Calculated properties

crystal & space group & functional & result \\
\hline
Ti2AlC MAX phase & P63/mmc & DFT-r2SCAN & Ti c-axis RMS displacement at 298 K 0.055 Å; rms displacement of Ti perpendicular to c at 298 K 0.054 Å; Al c-axis RMS displacement at 298 K 0.065 Å; rms displacement of Al perpendicular to c at 298 K 0.094 Å; C c-axis RMS displacement at 298 K 0.067 Å; rms displacement of C perpendicular to c at 298 K 0.058 Å \\
orthorhombic Cd$_3$Se$_2$Te & Fdd2 & r²SCAN+rVV10 & rms vibrational amplitude of Se in the a direction at 298 K 0.137 Å; b-axis RMS displacement of Se at 298 K 0.130 Å; Se c-axis RMS displacement at 298 K 0.131 Å \\